DFT results

With PBE0@PBE, we obtain for a free-standing 2D crystal of BiSbSe₂Te an ionization energy of 6.18 eV.
Calculations on a sheet of InS with HSE yield an ionization energy of 6.89 eV.
Calculations on a sheet of HfS2 with GGA-PBE yield an ionization energy of 6.42 eV.
With HSE, we obtain for a free-standing 2D crystal of molybdenum(IV) telluride (MoTe₂) (-1% in-plane biaxial strain) an ionization energy of 5.18 eV.